Simulation summary

Q: What does GGA-PBEsol give for monoclinic InNaCs2I4 (P2/m, monoclinic) (ε_biax = +1% in the (001) plane)?
A: The volume is 46 Å³/atom.

Q: What does r2SCAN meta-GGA give for tetragonal Ag5Ti (P4/mmm, tetragonal) (remark: doubtful: a missing or small moment may come from starting with too little spin, or none; without LO-TO splitting)?
A: The highest zone-center phonon frequency is 214 cm-1.

Q: What does MS2 give for tetragonal AlZr2Y (P4/mmm, tetragonal) (remark: doubtful: it includes the strain energy of another functional's geometry)?
A: The formation energy is -0.2 eV/atom.

Task: estimate the HSE06 hybrid DFT result for TiMoPtAl5 (Pmm2).
Answer: volume 15 Å³/atom